First-principles data

hexagonal InAlS₃ [P6₃/mmc], +1% strain along [112̄0], no Poisson relaxation by PBEsol (remark: doubtful) -> average high-frequency dielectric constant 7.707, directionally averaged long-wavelength refractive index 2.776
tetragonal ordered Hf₀.₂₅Zr₀.₇₅O₂ [P4̄2m], (110)-plane biaxial strain: -3%, cell clamped out of plane by PBEsol -> average high-frequency dielectric constant 5.567, directionally averaged long-wavelength refractive index 2.360
B1 LiH, (111)-plane biaxial strain: -1% by LDA -> average high-frequency dielectric constant 4.917; vs observed: unstrained LiH (Fm-3m): electronic permittivity = 3.6 (table mostly at 300 K)
tetragonal ordered Sc₀.₅Al₀.₅YN₂ [P4̄2m] by PBE (remark: doubtful) -> average high-frequency dielectric constant 6.583, directionally averaged long-wavelength refractive index 2.566
zinc blende AlP [F4̄3m], +1.6% strain along [110], no Poisson relaxation by PBE -> average high-frequency dielectric constant 8.111, directionally averaged long-wavelength refractive index 2.848; vs observed: unstrained AlP (F-43m): refractive index = 3.03 (near the band gap wavelength); unstrained AlP (sphalerite, F-43m): electronic permittivity = 7.5 (derived from refractive index measurements)
AlGaAs2 [P-4m2] by PBEsol (remark: doubtful) -> average high-frequency dielectric constant 11.71, directionally averaged long-wavelength refractive index 3.421
trigonal ordered AlTe₀.₅Se₀.₂₅S₀.₂₅ [P3m1], (0001)-plane biaxial strain: -0.8% by PBE+D3(BJ) (remark: doubtful) -> average high-frequency dielectric constant 7.698
trigonal ordered Sn₀.₂₅Si₀.₇₅C [P3m1] by PBE -> average high-frequency dielectric constant 7.714